crystal; symmetry; theory; bulk modulus K [GPa]
Y2MoAl3; R-3m; PET-OMat-S (machine-learned potential); 88
SrNiCu2; R-3m; SevenNet-0 (machine-learned potential); 60